## 2-QL In2S3 film (α-In2Se3 prototype) with AbBcA–BaCcB stacking and an octahedral–octahedral interface, anions in capital letters, lowest plane first, field D/ε0 applied along the stacking axis, positive bottom to top, atoms not allowed to move, steps give the vacuum over the slab relative to that under it, omitting the drop the field alone would produce
r2SCAN+rVV10 results
remark: not checked against measurements
electrostatic potential jump at a displacement field of 2 V/nm: 3088.1 mV

## 3L WS2 (AbA/BcB/AbA), anions in capital letters, lowest plane first, field D/ε0 applied along the stacking axis, positive bottom to top, atoms not allowed to move, steps give the vacuum over the slab relative to that under it, omitting the drop the field alone would produce
r2SCAN+rVV10 results
remark: not checked against measurements
electrostatic potential jump at a displacement field of 2 V/nm: 3059.1 mV

## stack of two MoSSe monolayers with opposing dipoles (Se-Mo-S/S-Mo-Se) in the AbA BcB arrangement, anions in capital letters, lowest plane first, field D/ε0 applied along the stacking axis, positive bottom to top, atoms not allowed to move, steps give the vacuum over the slab relative to that under it, omitting the drop the field alone would produce
DFT (LDA) results
remark: not checked against measurements
electrostatic potential jump at a displacement field of 2 V/nm: 2065.7 mV

## van der Waals stack of 3 MoSe2 monolayers in an AbA–CaC–AbA arrangement, anions in capital letters, lowest plane first, field D/ε0 applied along the stacking axis, positive bottom to top, atoms not allowed to move, steps give the vacuum over the slab relative to that under it, omitting the drop the field alone would produce
DFT (LDA) results
remark: not checked against measurements
electrostatic potential jump at a displacement field of 2 V/nm: 3385.5 mV